{"compound": "monoclinic ZrO2", "space_group": "P21/c", "system": "Sc on Zr's site next to a vacancy of O, charge 0, spin 1/2, on the O site with 3 Zr at a mean 2.09 Å, about C1 symmetry", "method": "PBEsol on HSE06 geometries", "integrated spin density summed over all O sites [electrons]": 0.31, "integrated spin density summed over all Sc sites [electrons]": 0.13, "integrated spin density summed over all Zr sites [electrons]": 0.56}